* BaMgPt2Ga2 [P-3m1]: r²SCAN mean atomic volume 21 Å³/atom
* FeNi12Al3 [P4/mmm]: r²SCAN product of resistivity and electron mean free path along the least favourable axis 20.8 ×10⁻¹⁶ Ω m², spin polarisation of the current 38 %
* Ca2SeAt2 [R-3m]: r2SCAN+rVV10 main component V_zz of the EFG tensor at At 14.1 ×10²¹ V/m², asymmetry parameter η of the At EFG tensor 0.00
* La2Tc2Cl [P63/mmc]: r2SCAN+rVV10 mean atomic volume 25 Å³/atom
* Fe5Zn3 [Pmm2]: r²SCAN n(Fe 3d) per atom summed over filled states 6.8, band center ε_3d − E_F of occupied Fe states -2.75 eV, n(Zn 3d) per atom summed over filled states 10, band center ε_3d − E_F of occupied Zn states -7.66 eV
* Ba2HfZrN4 [P4mm]: r²SCAN main component V_zz of the EFG tensor at Hf 8.57 ×10²¹ V/m², asymmetry parameter η of the Hf EFG tensor 0.00, Hf quadrupolar coupling constant C_Q (absolute value) 698 MHz, highest nuclear quadrupole resonance frequency of hafnium 150 MHz, main component V_zz of the EFG tensor at Zr 2.50 ×10²¹ V/m², asymmetry parameter η of the Zr EFG tensor 0.00
* ScMoFe4 [F-43m]: r²SCAN heat of formation 0.1 eV atom⁻¹
* TlYGeSe3 [P21/m]: r2SCAN+rVV10 n(Ge 4p) per atom summed over filled states 2.1, n(Se 4p) per atom summed over filled states 4.5, mean energy of the filled selenium 4p states measured from the valence band edge -2.49 eV
* CrNi2Ir [Pmm2]: r²SCAN modulus of the Cr atomic spin moment with SO coupling 2.20 μB
* Ba2SeS [R3m]: HSE06 calculated band gap 3.0 eV
* LaZn3Ge2 [C2/m]: r²SCAN PDOS(E_F) of lanthanum 5d orbitals per eV per atom of La 0.68, PDOS(E_F) of lanthanum 4f orbitals per eV per atom of La 0.14, PDOS(E_F) of zinc 3d orbitals per eV per atom of Zn 0.010, PDOS(E_F) of germanium 4s orbitals per eV per atom of Ge 0.053, PDOS(E_F) of germanium 4p orbitals per eV per atom of Ge 0.23
* ZrRh [Cmcm]: r²SCAN plasma energy ħω_p 4.42 eV, rms Fermi velocity ⟨v_F²⟩^(1/2) 4.39 ×10⁵ m/s, ρ_0 × λ 11.7 ×10⁻¹⁶ Ω m², plasma frequency along the direction where it is lowest 3.41 eV, ω_p,max 5.10 eV, figure of merit ρλ along the optimal transport axis 8.99 ×10⁻¹⁶ Ω m²
* KTl2CdBr5 [Cmc21]: r2SCAN+rVV10 E_above_hull 78 meV atom⁻¹, E_coh 2.75 eV atom⁻¹, calculated density 5.21 g/cm3, formation enthalpy with spin-orbit coupling -1.110 eV atom⁻¹
* MgMn(CO3)2 [R-3]: r2SCAN+U shifted to the HSE06 gap real part of the refractive index at 589 nm with the electric field perpendicular to c 1.78, refractive index for 589 nm light polarised parallel to the c-axis 1.57
* ScGaMoO6 [P42nm]: r²SCAN effective mass of electrons in the (001) plane 2.4 m₀, c-axis electron effective mass 1.1 m₀
* trippkeite (copper(II) metaarsenite): r²SCAN B_0 35 GPa
* CsZnSbSe3 [P21/m]: r2SCAN+rVV10 Bader partial charge averaged over Cs sites 0.80 e, Bader partial charge averaged over Zn sites 0.78 e, Bader partial charge averaged over Sb sites 1.07 e, Bader partial charge averaged over Se sites -0.88 e
* V4Cr3Ni [Pmmm]: r²SCAN density of states at the Fermi energy 0.67 per eV per atom
* SrAlH5 [Pbcm]: r²SCAN elastic modulus c44 31.4 GPa, elastic modulus c55 12.2 GPa, elastic modulus c66 30.7 GPa
* Nb5Rh6Cu [Immm]: r²SCAN hyperbolic bandwidth 0.00 eV, mean interband ε″ (800–2500 nm) 64
* Sr2Au6Si [Fm-3m]: r²SCAN unscreened free-carrier plasma energy ħω_p 5.96 eV, first (lowest) plasmon energy 11.31 eV, plasmonic quality factor −ε_1/ε_2 at 633 nm 0.05, total solar absorptance of an opaque surface 29 %, visible transmittance T_vis at a film thickness of 10 nm 28 %, mean interband ε″ (800–2500 nm) 28
* TiNbMo [I4mm]: r²SCAN n(Ti 3d) per atom summed over filled states 2.8, band center ε_3d − E_F of occupied Ti states -1.35 eV, n(Nb 4d) per atom summed over filled states 4.3, band center ε_4d − E_F of occupied Nb states -1.82 eV, n(Mo 4d) per atom summed over filled states 5.4, band center ε_4d − E_F of occupied Mo states -1.88 eV
* La2InAl5 [Amm2]: r²SCAN heat of formation -0.5 eV atom⁻¹
* MgZr2Ru5B2 [P4/mbm]: r²SCAN Bader partial charge averaged over Mg sites 1.56 e, Bader partial charge averaged over Zr sites 1.68 e, Bader partial charge averaged over Ru sites -0.85 e, Bader partial charge averaged over B sites -0.34 e